Calculated properties

crystal  theory  hole barrier from the first layer into the second [eV]  calculated first layer's gap [eV]  calculated second layer's gap [eV]
interface of PbSnO₃ with SrZr₀.₇₅Ti₀.₂₅O₃ on a (001) PbSnO₃ substrate  a dielectric-dependent hybrid with spin–orbit coupling  0.839  3.003  4.692